DFT results

According to QSGW, Ca6AlGa3As8 in P1 has a computed band gap of 1.64 eV.
According to MACE-MPA-0 (machine-learned potential), La3CaAu in Pm-3m has a B0 of 34 GPa.